Computed values

## the reaction SiCl4* → SiCl3* + Cl* on Ru/Si-terminated CsCl-type RuSi(110) precovered with 6.2 CO per nm², 0.97 nm² cell
optB88-vdW//rev-vdW-DF2 results
remark: the same calculation in rev-vdW-DF2 missed its lab check on clean surfaces' barriers; DFT didn't follow the whole path; the clean surface's value is doubtful
ΔΔE_TS (covered − clean, each vs. gas phase): 0.37 eV

## surface reaction Ti(CH3)Cl3* + H* ⟶ Ti(CH3)Cl2* + HCl* over Al-terminated Al3Ti(110) with 17.1 nm⁻² of preadsorbed H, 1.4 nm² cell
RPBE//rev-vdW-DF2 results
remark: the barrier may be too high, as the path starts above the reactants' lowest state; the surface itself rearranges; the layer rearranges into a higher form than its reference, and a lower one may exist; the search may have missed a lower arrangement of the layer; a lower path, on which other bonds change too, may exist; it binds differently on the clean surface
ΔΔE_TS (covered − clean, each vs. gas phase): 2.12 eV

## SiH3Cl(ads) → SiH2Cl(ads) + H(ads) on WSi2(112) (tetragonal, Si termination, O precoverage 12.9 nm⁻²), 1.24 nm² cell
optB88-vdW//rev-vdW-DF2 results
remark: the same calculation in rev-vdW-DF2 missed its lab check on clean surfaces' barriers; the surface itself rearranges; may include a further rebuilding of the surface; it binds differently on the clean surface; the clean surface's value is doubtful
ΔΔE_TS (covered − clean, each vs. gas phase): 0.72 eV

## reaction Cu(P(CH3)3)(acac)* → Cu(acac)* + P(CH3)3* on Al-terminated θ-CuAl2(001) precovered with 16.4 H per nm², 1.83 nm² cell, acac: acetylacetonate
r2SCAN+rVV10//rev-vdW-DF2 results
remark: the same calculation in rev-vdW-DF2 missed its lab check on clean surfaces' barriers; the saddle has no imaginary mode on a rigid slab; the surface itself rearranges; the layer rearranges into a higher form than its reference, and a lower one may exist; may include a further rebuilding of the surface; the clean surface's value is doubtful
ΔΔE_TS (covered − clean, each vs. gas phase): 1.36 eV

## reaction AlH3(N(CH3)3)* → AlH3* + N(CH3)3* on Al/Sc-terminated Al3Sc(111) precovered with 2.5 (MeCp) per nm², 2.03 nm² cell
RPBE//rev-vdW-DF2 results
remark: the surface itself rearranges; the layer rearranges into a higher form than its reference, and a lower one may exist; may include a further rebuilding of the surface; it binds differently on the clean surface; the clean surface's cell may differ in width
ΔΔE_TS (covered − clean, each vs. gas phase): 1.07 eV

## the reaction RuCl2(CO)3* → RuCl2(CO)2* + CO* on Al-terminated RuAl(100) precovered with 13.0 H per nm², 1.07 nm² cell
r2SCAN+rVV10//rev-vdW-DF2 results
remark: the same calculation in rev-vdW-DF2 missed its lab check on clean surfaces' barriers; the barrier may be too high, as the path starts above the reactants' lowest state; the layer rearranges into a higher form than its reference, and a lower one may exist; the clean surface's value is doubtful
ΔΔE_TS (covered − clean, each vs. gas phase): -0.55 eV

## adsorbed SiH3Cl → adsorbed SiH2Cl + adsorbed H on Ni/Si-terminated NiSi(111) bearing 1.9 Me-amd ligands per nm², 1.54 nm² cell, Me-amd: N,N'-dimethylacetamidinate
r2SCAN+rVV10//rev-vdW-DF2 results
remark: the same calculation in rev-vdW-DF2 missed its lab check on clean surfaces' barriers; the layer rearranges into a higher form than its reference, and a lower one may exist; the search may have missed a lower arrangement of the layer; the barrier may be too low, as DFT didn't follow the whole path; getting through the layer probably has a higher barrier; the clean surface's cell may differ in width; the clean surface's value is doubtful; it binds differently on the clean surface
ΔΔE_TS (covered − clean, each vs. gas phase): -0.15 eV

## RhF6* → RhF5* + F* on Rh(111) already carrying 6.0 × 10¹⁴ CH3/cm², 1.01 nm² cell
r2SCAN+rVV10//rev-vdW-DF2 results
remark: the same calculation in rev-vdW-DF2 missed its lab check on clean surfaces' barriers; the search may have missed a lower arrangement of the layer; the slab's lower magnetic state isn't used
ΔΔE_TS (covered − clean, each vs. gas phase): -0.47 eV